Computed values

## gaseous SnCl3(OiPr), name: trichloro(isopropoxo)tin
binary-encounter-Bethe (BEB) theory on G0W0 levels//ωB97X-D3(BJ) results
remark: not checked against measurements
Maxwellian EII rate coefficient at kT_e = 2 eV: 3.3e-16 m³/s
Maxwellian EII rate coefficient at kT_e = 3 eV: 3.5e-15 m³/s
Maxwellian EII rate coefficient at kT_e = 5 eV: 2.7e-14 m³/s
Maxwellian EII rate coefficient at kT_e = 10 eV: 1.5e-13 m³/s

## monoclinic hafnium oxide in P21/c, monoclinic, calcium–lithium defect pair (Ca_Hf–Li_i), charge 0, spin 1/2, about C1 symmetry, nucleus: Hf with 7 O at 2.05 to 2.24 Å, 2.12 Å from the atom with the most spin
HSE results
remark: this charge is never the stable one; the isotropic part lacks core polarization
¹⁷⁷Hf isotropic hyperfine parameter a_iso: -15.3 MHz
dipolar ¹⁷⁷Hf hyperfine coupling constant T (A∥ = a_iso + 2T): -0.58 MHz

## fivefold-coordinated site on GaF3(01-12), ligand transfer F* + SiCl3(CH3) → Cl* + SiFCl2(CH3), which hands Cl to a top Ga atom (originally bonded to 5 F), surface unit cell of 2.01 nm²
RPBE//r2SCAN+rVV10 results
remark: not checked against measurements; the ligand ends on another atom
reaction energy ΔE = E(separated products) − E(separated reactants): -0.57 eV
product desorption energy: -0.81 eV

## Ru(Me-amd)2(CO)2 adsorbed on Ru(0001), Me-amd: N,N'-dimethylacetamidinate
optB88-vdW//rev-vdW-DF2 results
remark: the same calculation in rev-vdW-DF2 missed its lab check on binding energies
harmonic-oscillator adsorption free energy at 10 Pa, 200 °C: -2.61 eV
harmonic-oscillator adsorption free energy at 10 Pa, 300 °C: -2.19 eV
harmonic-oscillator adsorption free energy at 10 Pa, 400 °C: -1.76 eV

## cadmium-doped Si3Ge (P-4m2) containing 7.5×10²⁰ cm⁻³ of substitutional Cd_Ge (6.25% of that sublattice), non-SOC calculation, ordered alloy host at its undoped r2SCAN lattice constants, periodic neutral impurity array
LAK on r2SCAN geometries results
remark: not checked against measurements; its carriers are neither clearly free nor bound; the valence band edge is ill-defined
doping-induced shift of the lowest level of the split valence band edge (minority spin): -0.504 eV
spectral weight of the lowest-lying minority-spin level derived from the valence-band edge: 34 %
doping-induced valence-band-edge shift ΔE_v for the second-lowest split component (minority spin): 0.430 eV
minority-spin spectral weight of the second-lowest VBM sublevel: 64 %

## gaseous CFBr, name: bromofluoromethylene
binary-encounter-Bethe (BEB) theory on Hartree-Fock orbitals with an ωB97M-V threshold results
remark: this method missed its lab check
total electron-impact ionization cross section at the peak: 6.32 Å²

## Ge (germanium) in Fd-3m, cubic, Na_i at the 90° Shockley partial, Burgers vector 1/6⟨112⟩, line along ⟨110⟩, glide plane (111), core structure: glide set, with the double-period reconstruction, one defect per 16.1 Å of line
r²SCAN results
shortest interatomic distance from Na in the bulk crystal (charge state +1): 2.61 angstrom
Löwdin atomic charge on Na in the bulk (q = +1): 0.76 e

## HfC (hafnium carbide) in Fm-3m, cubic, antimony diffusing by the vacancy mechanism, Hf-site substitutional–vacancy pair, vacancy also on the Hf site
PBEsol on r2SCAN geometries results
remark: the same calculation in r2SCAN missed its lab check; a lower path may be missing
E_a for diffusion at constant c_v: 3.22 eV

## 2H-phase WSe2 (P63/mmc) with 2.08% Br-for-Se substitution (dopant concentration 6.7×10²⁰ cm⁻³), layered bulk, periodic dopants (q = 0), undoped r2SCAN+rVV10 cell, w/o SOC
LAK on r2SCAN+rVV10 geometries results
remark: not checked against measurements
ratio of doped to pristine band group velocity at the Fermi level, with supercell folding corrected for: 0.90
spectral weight of the unfolded band at the Fermi surface: 83 %
Br character of the band at the Fermi surface: 2.3 %
projection of the pristine host band onto the atom the dopant replaces, at the Fermi surface: 0.5 %

## O_i defect in amorphous In-Ga oxide, cation ratio In:Ga = 1:2, mean over 6 sites with 1 In + 2 Ga around the defect's anion
HSE results
remark: a learned potential made the glass; not checked against measurements; it may sooner change its charge at some sites; a lower hop is often missed
lowest single-hop barrier (charge -2, the spare oxide ion moves on): 1.23 eV

## amorphous Si3N4 slab bearing 4.3 NH2 and 4.3 NH per square nanometer of surface, etch step (*N)2(*NH)SiF + HCl(g) → (*N)(*NH)SiClF + *NH (HCl breaking the Si-N back bond (to *N)), central Si with r(Si–F) = 1.61 Å and r(Si–N) = 1.70, 1.78, 1.82 Å before reaction, scissile bond 1.78 Å, A_cell = 1.16 nm²
r2SCAN+rVV10 results
remark: one patch of a glass that a learned potential made; one site of one small amorphous model; the saddle covers only part of the step; the surface is metastable, as it has a lower form
zero-point energy difference, transition state minus isolated reactants: 0.13 eV

## CH3N(CH3)CH2CHCH2 adsorbed on Al-terminated Ni2Al3(10-11)
rev-vdW-DF2 results
shortest adsorbate-to-substrate C–Al bond distance: 2.04 angstrom
shortest adsorbate-to-substrate N–Al bond distance: 2.15 angstrom
longest intra-adsorbate C-C bond length: 1.55 angstrom
largest C-N bond length inside the adsorbate: 1.50 angstrom

## InP (indium phosphide) in F-43m, cubic, ordered As-for-P substitution (1 per 8 P sites), neutral In8P7As supercell, space group F-43m, (111)[11-2] shear, all other stress components relaxed
r²SCAN results
change in volume when sheared to 21% strain: -1.5 %
change in volume when sheared to 24.5% strain: -2.0 %
change in volume when sheared to 28% strain: -2.7 %
change in volume when sheared to 31.5% strain: -3.4 %
change in volume when sheared to 35% strain: -4.2 %
change in volume when sheared to 38.5% strain: -5.2 %

## surface dissociation step CH3CH2CH2CH* + * → CH3CH2CH2C* + H* on Al/Ru-terminated RuAl(110)
optB88-vdW//rev-vdW-DF2 results
remark: the same calculation in rev-vdW-DF2 missed its lab check; no saddle was found on the path
forward barrier on the proposed reaction coordinate, measured from the adsorbed reactant: 0.19 eV

## single-layer WSe2 nanosheet, one impact of a neutral 25 eV H atom, perpendicular impact, aimed 0.51 Å laterally from a surface Se at the very top and 1.48 Å from a W atom 1.7 Å beneath the top, 0 K slab, at the instant of greatest force on the projectile
RPBE on r2SCAN geometries results
remark: not checked against measurements; the pseudopotentials make the closest collision's repulsion too low; one trajectory, not a mean
potential energy V (zero for the slab at rest with the projectile far away): 23.92 eV

## SH-treated Si dangling bond (N3 back-bonded) near the Si3N4/GaN interface on the polar faces, N-face (000-1) GaN/a-Si3N4 interface 2, 1.0 Å into the Si3N4
HISS results
remark: one site in one model; a lower structure may be missing; the passivant also bonds to other atoms; the passivant doesn't stay bonded at the defect; the defect moves or rebonds away from this site; a nearby site is lower; a lower state of another sort isn't counted; the same calculation in HSE06 missed its lab check
ε(+2/0) − E_VBM, GaN: 2.70 eV

## reaction MoOCl4(g) + Si2Cl6(g) + 6 H2(g) → MoSi2(s) + 10 HCl(g) + H2O(g)
ωB97M(2) with measured sublimation enthalpies and rev-vdW-DF2's formation energy of the solid results
remark: the same calculation in ωB97M-V missed its lab check
change in enthalpy on reaction, ΔH, at 298 K: 2.36 eV

## the gas-phase protolysis Al(CH3)2Cl + CH3C(O)OH → Al(CH3C(O)O)(CH3)2 + HCl
PW6B95-D3(BJ)//ωB97X-D3(BJ) results
enthalpy change of the reaction at 298 K: -47.8 kJ/mol

## In2O3 in the amorphous phase, O atom (bonded to 4 In; 2.65 Å from the defect) at interstitial H (charge +1; as a hydroxyl; nearest metals In at 2.4 Å, In at 2.6 Å, In at 2.7 Å, In at 2.9 Å and In at 3.0 Å)
HSE06 on r2SCAN geometries results
remark: such values missed their lab check; a learned potential made the glass
electric quadrupole coupling constant C_Q of the O-17 nucleus: -2.17 MHz

## reaction Cu(CF3C(O)CC(CF3)O)(cod)* → Cu(cod)* + CF3C(O)CC(CF3)O* on Al-terminated θ-CuAl2(001), cod: 1,5-cyclooctadiene
RPBE//rev-vdW-DF2 results
transition-state energy relative to the adsorbed reactant: 0.06 eV

## Ni (nickel) in Fm-3m, cubic, ledge along [011] on the (100)-oriented surface, obtained from the unreconstructed stepped (5 -1 1) surface with single-layer steps and 6.1 Å terraces
RPBE on rescaled PBEsol geometries results
remark: such dipoles came out smaller than the few measured ones
step dipole moment per repeat unit (positive when it reduces the work function): 0.073 D

## wurtzite CdSe in P63mc, Rh on Cd's site, in the growth that favours it most, with chemical potentials relative to the elements of 0 eV for Rh and -0.58 eV for Cd
r2SCAN+rVV10 with HSE06 band edges results
remark: the defect may not keep this charge in a larger cell; not checked against measurements
formation energy at the VBM for charge state +3: 1.62 eV

## elementary step N2O* → NO* + N* on the Rh(111) surface precovered by 2.5 Me-amd nm⁻², 1.57 nm² cell, Me-amd: N,N'-dimethylacetamidinate
rev-vdW-DF2 results
remark: this method missed its lab check on clean surfaces' barriers; the clean surface's cell may differ in width
transition-state destabilisation relative to the clean surface, both energies referenced to the gas (positive = less stable): -0.27 eV

## O-vacancy defect near the interface of an amorphous HfO2 film on amorphous SiO2, 1.3 Å into the amorphous HfO2 from interface 2, total charge 0, reaction: the O vacancy + H2 → 2 H on its cations
HISS + transition-state theory with a kT/h prefactor results
remark: one path at one site in one model; not checked against measurements
decadic logarithm of the forward rate constant in 1/s, corrected for zero-point energy, at 125 °C: 10.9
decadic logarithm of the forward rate constant in 1/s, corrected for zero-point energy, at 400 °C: 11.9
log10 of the ZPE-corrected reverse rate constant in s⁻¹ at 125 °C: -19.7
log10 of the ZPE-corrected reverse rate constant in s⁻¹ at 400 °C: -6.2